Simulation summary

AuAg2Sn in I-4m2, No. 119 was studied in DFT-PBEsol (remark: without LO-TO splitting), where its highest zone-center phonon frequency equals 144 cm⁻¹. SnGe2SiTe8 in P-4, No. 81 was studied in SCAN+rVV10, where its theoretical band gap equals 0.27 eV. Within HSE06+D3(BJ), the point defect As_{S} in AgAuS in P21/m, No. 11 (1 in every 12 substituted) (remark: doubtful: it includes the strain energy of another functional's geometry) is found to have a substitution energy of 1.48 eV. The (100) surface of RhPd3 in I4/mmm (7.7 Å film) was studied in DFT-r2SCAN, where its density of states within about 0.2 eV of the Fermi level equals 1.256 states/eV per atom, its spin polarisation near the Fermi level equals -39.62 % and its largest spin moment on one atom equals 1.291 μB. Within DFT-r2SCAN, LaHfAu2Ga2 in P-6m2, No. 187 is found to have a density of states within about 0.2 eV of the Fermi level of 0.672 states/eV per atom. Within GFN1-xTB (tight binding), the point defect In_{As}^× (next to 2 B) in InB5P3As3 in Cm, No. 8 (calculated in a cell of 36 atoms) (remark: doubtful: it relaxed to a cell whose proportions differ from the given one's by over 8%) is found to have a density of states within about 0.4 eV of the Fermi level of 0.232 states/eV per atom. Within DFT-PBEsol, the (010) face of GaAlS3 in Pnma, No. 62 (t_film = 5.3 Å) is found to have an ionization potential of 6.38 eV. Within DFT-PBEsol, the (001) face of SnS in P4/nmm, No. 129 (t_film = 11.5 Å) is found to have an electron affinity of 3.45 eV. Measurements on SnS (Pnma) find an electron affinity of 3.65 eV (single crystal, 300 K, XPS and IPES). Within DFT (LDA), the (010) face of SnTaNbO6 in Cm, No. 8 (t_film = 3.8 Å) is found to have an ionization potential of 6.85 eV. IrAsTe in Pca21, No. 29 was studied in DFT-r2SCAN, where its theoretical band gap equals 0.97 eV. The (100) face of ThNCl in P4/nmm, No. 129 (t_film = 12.1 Å) was studied in DFT-r2SCAN, where its electron affinity equals 1.77 eV. Within DFT-r2SCAN, the (10-10) surface of IrCo2NiGa4 in R-3m (4.7 Å film) is found to have a work function of 4.55 eV. Within MS1, Cr12Pd3Rh in Fm-3, No. 202 is found to have a density of states within about 0.4 eV of the Fermi level of 1.276 states/eV per atom and an energy of mixing from Cr3Rh and Cr3Pd in the Pm-3n structure of 0.825 meV/atom. Within DFT-r2SCAN, Ac4CuAg3O4SeS3 in Cm, No. 8 is found to have a mean electron effective mass of 0.29 electron masses. Within DFT-PBEsol, Mg4RhAu2Ag in R-3m is found to have a density of states within about 0.4 eV of the Fermi level of 0.329 states/eV per atom. Within DFT-r2SCAN, In3GaAs4 in Cm, No. 8 is found to have a theoretical gap between filled and empty levels of 0.031 eV. Rb2BaCd2Se3S in Cm, No. 8 was studied in PET-MAD-S 1.6 (machine-learned potential), where its shear modulus (Hill average) equals 10.16 GPa, its Young's modulus (Hill average) equals 25.47 GPa, its highest zone-centre vibration of the computed cell equals 224.2 cm⁻¹, its Poisson's ratio (Hill average) equals 0.254, its longitudinal speed of sound in a polycrystal equals 2.653 km/s and its transverse speed of sound in a polycrystal equals 1.524 km/s. Within DFT-HSE06, Sc4PtIn3 in P4/mmm, No. 123 is found to have a density of states within about 0.4 eV of the Fermi level of 0.558 states/eV per atom. The (100) face of TiPt5 in Cmmm, No. 65 (t_film = 3.9 Å) was studied in DFT-r2SCAN, where its mean distance to the nearest neighbour equals 2.590 Å, its distance between the film's outermost nuclei equals 1.908 Å and its shortest distance between two atoms equals 2.548 Å. The point defect V_{Sc}^× in Sc6In2N in Fm-3m, No. 225 (calculated in a cell of 36 atoms) was studied in BEEF-vdW, where its density of states within about 0.4 eV of the Fermi level equals 0.902 states/eV per atom. A neutral P vacancy in SrBe2P2 in I4/mmm (25-atom cell) was studied in DFT-r2SCAN, where its mean outward shift of the defect site's first shell of neighbours equals 0.008 Å and its largest shift of a host atom equals 0.073 Å. The point defect Zn_{Cd} (site 3 of 3) in CdI2 in P-3m1, No. 164 (1 in every 12 substituted) was studied in DFT (LDA), where its substitution energy equals 0.26 eV. Within DFT-r2SCAN, Pd4Ag3AuZn2 in Amm2, No. 38 is found to have a density of states within about 0.4 eV of the Fermi level of 0.247 states/eV per atom, a shear modulus (Hill average) of 44.93 GPa, a Young's modulus (Hill average) of 121.7 GPa, an energy of mixing from Pd2Au2Zn and Pd2Ag2Zn in the I4/mmm structure of -13.65 meV/atom, a Poisson's ratio (Hill average) of 0.355 and a longitudinal speed of sound in a polycrystal of 4.154 km/s. Within DFT (LDA), a neutral Al vacancy (site 1 of 6) in GaAl6N3P4 in R3m (42-atom cell, from the pure elements) (remark: doubtful: it includes the strain energy of another functional's geometry) is found to have a formation energy of 4.17 eV. Within r2SCAN+SOC, CaY2Au2CuIn3 in Amm2 is found to have a density of states within about 0.2 eV of the Fermi level of 0.382 states/eV per atom. Au3Ag2Sn2 in C2/m, No. 12 was studied in DFT-HSE06, where its theoretical band gap equals 0.00 eV. SrCa2Al in P4/mmm, No. 123 was studied in DFT-PBEsol, where its formation energy equals -0.08 eV per atom. Fe substituting for Al in chalcopyrite CuAlS2 in I-42d (1 in 8) was studied in DFT-PBEsol, where its substitution energy equals 2.18 eV. The (101) face of scheelite-type CaWO4 (t_film = 9.5 Å) was studied in DFT-r2SCAN, where its ionization potential equals 6.36 eV. A neutral Sn-on-Te antisite (site 5 of 6) in SnGe5Te6 in Cm (36-atom cell, from the pure elements) was studied in PET-OMAD-S (machine-learned potential), where its formation energy equals 0.89 eV. Within DFT-r2SCAN, the point defect Pb_{Ga} in CrPt6Ga in P4/mmm, No. 123 (1 in every 4 substituted) is found to have a lattice constant a of 3.928 Å, a lattice constant c of 7.866 Å, a mean distance from the doped site to its 12 nearest neighbours of 2.856 Å and a change in volume per atom of 1.937 %. Within DFT-r2SCAN, AgCuNiSn in Ama2 is found to have a volume of 15.1 Å³ per atom.